Simulation summary

| crystal | system | functional | remark | result |
|---|---|---|---|---|
| gallium zinc oxide (amorphous, 1 Ga per 5 Zn) | Ga atom (neighbours O at 1.85, 1.86 and 1.92 Å; nearest metal Ga at 3.12 Å; 1.73 Å from the defect) with the most spin in its sphere at an O vacancy (charge +1; the missing O was bonded to 1 Ga and 2 Zn; nearest metals Ga at 1.7 Å, Zn at 1.9 Å, Zn at 2.3 Å, Zn at 3.3 Å and Zn at 3.6 Å) | LAK on r2SCAN geometries | not checked against measurements; a learned potential made the glass; the structure isn't a minimum in HSE06; the isotropic part lacks core polarization; this form is never the stable one in HSE06 | ⁶⁹Ga isotropic HFC constant 1770 MHz; principal hyperfine parameter A_ii(⁶⁹Ga), smallest by absolute value 1699 MHz; principal ⁶⁹Ga HFCC (middle in magnitude) 1700 MHz; ⁶⁹Ga hyperfine coupling A_zz (largest-magnitude principal value) 1912 MHz |
| gaseous Ta(NH2)3⁻ | doublet, anion of: triamidotantalum | ωB97X-D3(BJ) | more diffuse functions might bind the anion more; the ion is at best metastable | minimum Ta–N distance between central atom and ligand 2.017 Å; maximum centre-to-ligand Ta–N distance 2.025 Å; N-Ta-N bond angle (min.) 118 degrees; maximum bond angle θ(N-Ta-N) 121 degrees |